hexagonal CSi in No. 186, interstitial carbon at an a-type threading edge dislocation (TED), 4H form, slip vector 1/3⟨11-20⟩ on (1-100), line sense along [0001], best core structure found by energy, defect repeat distance along the line 10.1 Å by r2SCAN meta-GGA (remark: this method missed its lab check in Si; may not be converged with the cell's size; a better reconstructed core would probably bind less; may include the metastable core's own relaxation) => binding energy to the dislocation (positive if they attract, charge 0) 8.37 eV, binding energy to the dislocation (positive if they attract, charge +1) 8.01 eV
MFM capacitor at V = 0 (film: Pca21 Hf0.5Zr0.5O2 (001), both electrodes: V (110)), 8 cation planes thick, ordered alloy, bcc V strained to fit the film, abrupt single-domain model, polarization counted from cubic fluorite, polarized from bottom to top, with one O moved from the film's outermost layer into the electrode at the top interface, one per 79 Å², neutral cell, planes counted from the interface that the polarization points away from by r2SCAN+rVV10 (remark: not checked against measurements) => density of states at the Fermi level in cation plane 7 0.037 per eV per cation, density of states at the Fermi level in cation plane 8 0.33 per eV per cation